crystal  case  method  remark  result
amorphous Ga-Zn-O with Ga:Zn = 2:1  O atom (bonded to 2 Ga and 1 Zn; 2.74 Å from the defect) at an O vacancy with one H 3.5 Å away (charge -1; as H on metal; the missing O was bonded to 2 Ga and 1 Zn; the metals nearest to the vacant site are Ga at 1.3 Å, Ga at 1.8 Å, Zn at 2.1 Å, Ga at 3.2 Å and Ga at 3.5 Å)  LAK on r²SCAN geometries  such values missed their lab check; a learned potential made the glass; metals trap two of the electrons  ¹⁷O QCC (C_Q) -3.02 MHz
bare TiSi2 (001) substrate (C54 phase)  C atom (in C3CoO3; bonded to O and Co, and to Si and Ti of the surface) of reacted Co(CO)3(NO) (split into C3CoO3 (on Si and Ti), N (on Si and Ti) and O (on Si and Ti)), θ = 0.64 nm⁻²  RPBE ΔSCF on r²SCAN+rVV10 geometries  not checked against measurements; the thin slab distorts; the surface is metastable, as it has a lower form; other products may be lower  C 1s BE shift (adsorbate-free surface WF added, ref. C bound to O and Co in Co(CO)3(NO) gas) -4.45 eV
2H-MoSe2 (P63/mmc) with Si on 2.08% of the Se sites (6.7×10²⁰ cm⁻³)  bulk layered crystal, periodic array of neutral dopants, at the undoped r2SCAN+rVV10 lattice, no spin-orbit coupling  LAK on r²SCAN+rVV10 geometries  not checked against measurements  calculated band gap Eg of the undoped host 1.062 eV
Cl-covered RuAl(110) (6.0 Cl/nm² on the terrace)  etch step *RuCl3 + *Cl → RuCl4(g) (the Ru is an adatom, and takes Cl from the terrace), surface unit cell of 1.00 nm²  r²SCAN+rVV10  not checked against measurements; a structure isn't fully relaxed; its electronic state is in doubt; r2SCAN+rVV10's magnetism here may be an artefact; the open-shell product is less sure; the saddle may be that of another motion  effective activation energy Ea,eff (largest uphill climb from any state to a later one, desorption included) 5.35 eV
interstitial chlorine near the Si4O5N2/Si(001) heterointerface  d = 0.1 Å into Si from interface 2, 1-fold Si coordination for q = +1, 1-fold for q = -1  HSE06  one site in one model  total spin magnetisation in charge state +1 0.00 μB; d(Cl–Si), shortest bond of the Cl atom, q = +1 2.062 Å; atomic charge of Cl in the intrinsic atomic orbital basis, charge state +1 -0.24 e
ferroelectric t-PbZr0.5Ti0.5O3(001) (P4mm) between (001)-oriented iridium plates with no voltage across them  17 cation planes thick, ending in PbO, ordered alloy, fcc Ir strained to fit the film, abrupt single-domain model  PBEsol with a finer k-mesh on r²SCAN+rVV10 geometries  the same calculation in HSE06 missed its lab check  Φn (P pointing away from the interface) 1.19 eV; n-type SBH (polarization into the interface) 1.27 eV; hole barrier Φh at the interface with negative bound polarization charge 1.20 eV; hole injection barrier at the electrode to which the polarization points 1.12 eV
antimony-doped R3m InGaZnO4 with a dopant concentration of 1.4×10²¹ cm⁻³ (11.1% of the zinc sites)  gallium and zinc occupying different crystal layers, neutral dopant superlattice, r2SCAN cell parameters of the undoped host, site symmetry m (Cs), SOC excluded  HSE06 on r²SCAN geometries  not checked against measurements; another form is close in energy, and other methods may prefer it  electron–dopant scattering potential (rms matrix element × cell volume) for states 0.73 Å⁻¹ apart and 1.51 eV from the band edge 160 eV Å³
gas-phase dissociative electron attachment e⁻ + MgCp(NCO) → MgCp + NCO⁻  -  CCSD(T)//ωB97X-D3(BJ)  not checked against measurements  Eth (thermochemical, 0 K) 1.35 eV